[DFT-PBEsol] monoclinic WO3 (P21/c), -2.4% biaxial strain in the (100) plane: relative change in the (100) interplanar spacing = 1.083 %